First-principles data

compound  space group  method  result
Rb3U2NpS6  C2/m  r2SCAN+rVV10  mean atoms-in-molecules (AIM) charge on Rb 0.79 e; mean atoms-in-molecules (AIM) charge on U 1.93 e; mean atoms-in-molecules (AIM) charge on Np 1.85 e; mean atoms-in-molecules (AIM) charge on S -1.35 e
Ga1 Rh2 Y1  R-3m, #166  DFT-r2SCAN  Im ε_inter at ħω = 3 eV 9.7; Im ε_inter at ħω = 5 eV 6.9